Calculated properties

Ti3PtSi4 (Pm), +1.5% biaxial strain in the (010) plane, other dimensions held by PET-OMAD-S (machine-learned potential) → ΔE vs. the undeformed cell 6.573 meV atom⁻¹, mean in-plane stress (negative in compression) 4.622 GPa